First-principles data

formula	space group	case	theory	strong optical absorption onset E_onset at 10 μm⁻¹ [eV]	reflectivity at 589 nm [%]	index of refraction at 589 nm	extinction coefficient at 589 nm	index of refraction at 193 nm	extinction coefficient at 193 nm	experiment
MoSe2 (molybdenum(IV) selenide)	P-6m2	at 2 gigapascals	rev-vdW-DF2	1.704	47.37	4.987	1.434	1.358	2.092	MoSe2 (2H, P63/mmc) at ambient pressure: refractive index = 4.93 (at 590 nm, Kramers-Kronig reflectivity)
K4TaNb3N8	P-4	-	LAK	3.023	20.45	2.651	0.000	2.182	1.125	-
wadsleyite (Mg2SiO4)	Imma	at 5 GPa	r2SCANh	8.183	5.827	1.636	0.000	1.789	0.000	Mg2SiO4 (β, Imma) at ambient pressure: refractive index = 1.702 (polycrystal, at 589 nm, mean index, very fine-grained pseudo-isotropic sample)
Sc2VAsO8	Amm2	+2.25% biaxial strain parallel to (001), zero out-of-plane strain	PBEsol	3.673	14.75	2.247	0.000	2.030	1.247	-
ordered Sn0.5Ge0.5O	Pc	+1% isotropic strain within the (010) plane	rev-vdW-DF2	2.921	23.71	2.896	0.062	1.533	1.215	-
BeCd3Se2Te2	Pmm2	on the lattice of BeHg3Se2Te2	SG4	2.137	29.11	3.278	0.442	1.599	2.141	-
ordered CsBaP0.5As0.5	P4mm	-	HSE06	2.495	26.84	3.147	0.088	1.164	1.182	-
K2SBr3Cl3	Fmm2	-	mTASK	2.619	17.87	2.464	0.000	0.191	0.422	-
ZnO	P3m1	+1.2% uniaxial strain along [11-20]	DD-RSH-CAM	3.419	9.733	1.907	0.000	1.847	0.330	unstrained ZnO (wurtzite, P63mc): refractive index = 2.029 (300 K, one of two principal indices)
Cs6BiSbSe6	R3m	-	HSE06	3.173	15.10	2.271	0.000	1.678	1.298	-
K2MgCl2I2	I4/mmm	at 1 gigapascals	PBEsol	5.068	10.82	1.980	0.000	2.590	1.459	-
ordered In0.5Ga0.5N	P-3m1	-	M05	4.254	20.73	2.672	0.000	3.289	1.450	-
Ge2SiN4	I-42d	+2% uniaxial strain along [001], other dimensions held	evGW0@PBEsol	5.818	13.12	2.136	0.000	2.632	0.241	-
NaIF6	R-3m	-	r²SCAN	4.076	6.681	1.697	0.000	1.593	0.000	-
Ca2CdPBi	Cmc21	-	LC-ωPBE	5.914	18.90	2.538	0.000	3.973	0.472	-
ordered Cd0.5Hg0.5Se0.75S0.25	Pm	in the unit cell of Mg2Hg2Se3S	HSE06	2.578	20.31	2.612	0.253	2.719	1.796	-
Na2BeGeAs2	P3m1	-	LDA	1.736	43.94	4.545	1.297	1.029	2.370	-
alpha-dimagnesium tricarbide	-	at 12 gigapascals	HSE06	3.939	17.64	2.448	0.000	1.781	1.673	-
Rb2KCu3P2	R-3m	-	r²SCAN	2.062	34.79	3.751	0.659	1.413	1.487	-
Sr8SnPbO12	R-3	+1% uniaxial strain along [11-20]	HSE06	4.462	10.06	1.929	0.000	2.353	0.450	-
AgGaOS	P21/c	-	HSE06	3.731	16.41	2.356	0.105	2.326	1.185	-
AuC6F5	Cmcm	-	HSE06+D3(BJ)	3.477	11.17	2.004	0.000	1.234	0.891	-
Na2Se5	C2/m	-	MN15-L	1.747	39.05	4.078	0.988	1.484	1.398	-
ScInSe2O8	P-3m1	-	DD-RSH-CAM	6.175	6.726	1.700	0.000	2.015	0.141	-